Computed values

Task: estimate the LAK on r2SCAN geometries result for an O atom (of a hydroxyl; neighbours Zn at 2.00 Å (which has 4 O), In at 2.17 Å (3 O); H at 0.976 Å; 0.98 Å from the defect) at interstitial H (charge -1; as a hydroxyl; nearest metals In at 2.6 Å, Zn at 2.6 Å, Ga at 2.7 Å, Ga at 2.8 Å and In at 3.0 Å) in a-InGaZnO₄ (remark: such values missed their lab check; a learned potential made the glass; metals trap two of the electrons, and in HSE06 such forms are almost never as stable as charge +1; includes a lasting rearrangement of the glass).
Answer: nuclear quadrupole coupling constant C_Q of ¹⁷O 6.57 MHz and asymmetry η_Q of the quadrupole coupling tensor 0.80